r²SCAN run on orthorhombic Ta4SiC2 (100) surface (Cmcm), outermost layer Ta4SiC2, subsurface Ta4SiC2 finished: outer atoms move out from slab middle (C) = -0.13 Å, outer atoms move out from slab middle (Si) = 0.28 Å
r²SCAN with HSE06 band edges run on tetragonal ZrP2S6 (P42/m), N incorporated on the S sublattice, lattice site 8k, frac. coords. 0.21 0.31 0.18, growth environment most conducive to this defect (remark: further charges may be stable) finished: formation energy with Fermi level at valence band top (charge +2) = 1.92 eV, formation energy with Fermi level at valence band top (charge +1) = 1.51 eV, formation energy with Fermi level at valence band top (charge -1) = 2.92 eV
r²SCAN run on cubic perovskite SrCoO3 (100) surface (Pm-3m), outermost layer CoO2, subsurface SrO finished: work function = 6.19 eV
r²SCAN with HSE06 band edges run on triclinic Ti2O(PO4)2 (P-1), N incorporated on the O sublattice, Wyckoff position 2i (0.1, 0.24, 0.21) finished: emission width at 300 K (electron capture at charge 0) = 0.80 eV